We ran RPBE on Hf₅NbC₆ in C2/m (under biaxial strain of +2% in the (001) plane) and found that its near-Fermi-level density of states (DOS, window half-width ≈ 0.4 eV) is 0.188 states/eV per atom.
When TaNbC in P3m1 (P3m1 configuration, 40% heteroatomic pairs) is calculated with GGA-PBEsol, the near-Fermi-level density of states (DOS, window half-width ≈ 0.4 eV) is 0.381 states/eV per atom.
When Ta₂HfNbCo₆Ga₂ in P3m1 is calculated with GGA-PBE, the near-Fermi-level density of states (DOS, window half-width ≈ 0.4 eV) is 1.244 states/eV per atom.
When Si3C2Ge in P3m1 (at 2 GPa) is calculated with GFN1-xTB (tight binding) (remark: doubtful: the average over energy may be far from the value at the Fermi level itself, and can even change the other way), the near-Fermi-level density of states (DOS, window half-width ≈ 0.4 eV) is 0.289 states/eV per atom.
When MoReSn₂S₈ in P3m1 (under biaxial strain of +1.5% in the (0001) plane) is calculated with PBE+D3(BJ), the near-Fermi-level density of states (DOS, window half-width ≈ 0.4 eV) is 0.215 states/eV per atom, the E(ε) − E(0) is 6.525 meV/atom and the half-trace of the in-plane stress tensor (compression negative) is 3.494 GPa.
When Mo₂Re₂S₇Se in P3m1 (under biaxial strain of +1.5% in the (0001) plane) is calculated with PBE+D3(BJ), the near-Fermi-level density of states (DOS, window half-width ≈ 0.4 eV) is 0.445 states/eV per atom, the E(ε) − E(0) is 3.959 meV/atom and the half-trace of the in-plane stress tensor (compression negative) is 2.584 GPa.
We ran rev-vdW-DF2 on WTiMo₂S₈ in P6̄m2 and found that its near-Fermi-level density of states (DOS, window half-width ≈ 0.4 eV) is 0.151 states/eV per atom.
When Nb₃TaO₈ in C222 is calculated with revPBE (remark: doubtful), the near-Fermi-level density of states (DOS, window half-width ≈ 0.4 eV) is 0.211 states/eV per atom.
When WTi2VO8 in Cmm2 is calculated with r²SCAN, the near-Fermi-level density of states (DOS, window half-width ≈ 0.4 eV) is 0.305 states/eV per atom, the spin polarisation of the electronic states near the Fermi level is 73.74 % and the largest local magnetic moment (spin contribution) is 1.899 μB.
When TaNb2WO8 in P-1 (-3% uniaxial strain along [010], other dimensions held) is calculated with vdW-DF2, the near-Fermi-level density of states (DOS, window half-width ≈ 0.4 eV) is 0.410 states/eV per atom.
When Sr₃Nb₂TiO₉ in P3̄m1 is calculated with WC, the near-Fermi-level density of states (DOS, window half-width ≈ 0.4 eV) is 0.218 states/eV per atom.
We ran GGA-PBE on Co₃PtNi₄Si₄ in Pm (shear strain of +2.4% between the [010] and [100] directions) and found that its near-Fermi-level density of states (DOS, window half-width ≈ 0.4 eV) is 0.625 states/eV per atom, its E(ε) − E(0) is 2.078 meV/atom and its τ is 2.450 GPa.
We ran GGA-PBE on Hf3Al3C5 in P63/mmc (+2% biaxial strain in the (10-10) plane, other dimensions held) and found that its near-Fermi-level density of states (DOS, window half-width ≈ 0.4 eV) is 0.086 states/eV per atom, its E(ε) − E(0) is 13.83 meV/atom and its half-trace of the in-plane stress tensor (compression negative) is 8.901 GPa.
We ran PW91 on Cu₂GeSe₃ in Cm and found that its near-Fermi-level density of states (DOS, window half-width ≈ 0.4 eV) is 0.404 states/eV per atom.
When Co₂Ge in Pnma (under biaxial strain of +2% in the (010) plane) is calculated with PW91, the near-Fermi-level density of states (DOS, window half-width ≈ 0.4 eV) is 1.047 states/eV per atom, the spin polarisation of the electronic states near the Fermi level is -22.57 % and the largest local magnetic moment (spin contribution) is 0.631 μB.
When cubic CoSe₂ is calculated with r²SCAN, the near-Fermi-level density of states (DOS, window half-width ≈ 0.4 eV) is 0.746 states/eV per atom.
When FeAl₂O₄ spinel (under uniaxial strain of +1% in the [110] direction) is calculated with GGA-PBE (remark: doubtful: the average over energy may be far from the value at the Fermi level itself, and can even change the other way), the near-Fermi-level density of states (DOS, window half-width ≈ 0.4 eV) is 0.394 states/eV per atom.
We ran GGA-PBEsol on Ti₆AlSiC₄ in P6̄m2 and found that its near-Fermi-level density of states (DOS, window half-width ≈ 0.4 eV) is 0.305 states/eV per atom.
We ran WC on WIr3O8 in R-3 (+2.4% biaxial strain in the (0001) plane) and found that its near-Fermi-level density of states (DOS, window half-width ≈ 0.4 eV) is 0.254 states/eV per atom.
When TaRu₆N₇ in R3̄ is calculated with optB88-vdW (remark: doubtful: the average over energy may be far from the value at the Fermi level itself, and can even change the other way), the near-Fermi-level density of states (DOS, window half-width ≈ 0.4 eV) is 0.493 states/eV per atom.
When LaAl6 in P4/nbm is calculated with GGA-PBE, the near-Fermi-level density of states (DOS, window half-width ≈ 0.4 eV) is 0.301 states/eV per atom.
We ran GGA-PBEsol on Au₂CuSn₃ in P6₃/mcm (under biaxial strain of +2% in the (0001) plane) and found that its near-Fermi-level density of states (DOS, window half-width ≈ 0.4 eV) is 0.367 states/eV per atom, its E(ε) − E(0) is 8.291 meV/atom and its half-trace of the in-plane stress tensor (compression negative) is 3.206 GPa.
We ran GGA-PBEsol on Fe3Co3PtNi5 in Pm (+2.4% uniaxial strain along [001]) and found that its near-Fermi-level density of states (DOS, window half-width ≈ 0.4 eV) is 0.839 states/eV per atom, its spin polarisation of the electronic states near the Fermi level is -46.00 %, its largest local magnetic moment (spin contribution) is 2.775 μB, its E(ε) − E(0) is 4.030 meV/atom and its stress along the uniaxial loading direction (positive for tension) is 4.992 GPa.
When NbO₂ in C2/m is calculated with GGA-PBEsol, the near-Fermi-level density of states (DOS, window half-width ≈ 0.4 eV) is 0.308 states/eV per atom.